Calculated properties

HSE06 ΔSCF on r2SCAN+rVV10 geometries gives a C atom (bonded to 3 H and Al; one of 2 alike) of intact adsorbed AlMe2Cl on Si(100)-(2×1):H,OH with one of each on every dimer and all OH along the same edge of the row (0.85 nm⁻² coverage) (remark: not checked against measurements) a core-level C 1s binding-energy shift (relative to C bonded to 3 H and Al in gaseous AlMe2Cl) of -2.04 eV.
PBEsol ΔSCF on r2SCAN+rVV10 geometries predicts that a C atom (in C8H13Pt; bonded to H, 2 C and Pt; one of 2 alike) of the adsorbed product of the step Pt(MeCp)Me3 → Pt(MeCp)Me2* + Me* on bare (111)-oriented iridium surface (0.98 nm⁻² coverage) (remark: not checked against measurements; the product may have lower forms) has a core-level C 1s binding-energy shift (relative to C bonded to H, 2 C and Pt in gaseous Pt(MeCp)Me3, 1.43, 1.43 and 2.33 Å from its heavy neighbours, after adding the adsorbate-free surface's work function) of -0.30 eV.
PBEsol ΔSCF on r2SCAN+rVV10 geometries gives a C atom (bonded to 3 H and C) of intact adsorbed HNEtMe on clean RuAl(110) surface (1.00 nm⁻² coverage) (remark: not checked against measurements) a core-level C 1s binding-energy shift (relative to C bonded to 3 H and C in gaseous HNEtMe, after adding the adsorbate-free surface's work function) of -0.97 eV.
r2SCAN ΔSCF on r2SCAN+rVV10 geometries predicts that a C atom (in C6H19HfN4; bonded to 2 H, N and C; one of 2 alike) of the adsorbed product of the step N-Hf(NEtMe)3* + N2H4 → N-Hf(NEtMe)2(NHNH2)* + HNEtMe (earlier: Hf(NEtMe)4 binds at N-H and loses NEtMe as HNEtMe) on (0001)-oriented β-Si3N4 with surface concentrations of 6.0 × 10¹⁴ NH2/cm² and 6.0 × 10¹⁴ NH/cm² (0.67 nm⁻² coverage) (remark: not checked against measurements; the product may have lower forms) has a core-level C 1s binding-energy shift (relative to C bonded to 2 H, N and C in gaseous Hf(NEtMe)4) of -1.46 eV, an initial-state part of the C 1s shift (relative to C bonded to 2 H, N and C in gaseous Hf(NEtMe)4) of -0.59 eV and a final-state (screening) part of the C 1s shift (relative to C bonded to 2 H, N and C in gaseous Hf(NEtMe)4) of -0.87 eV.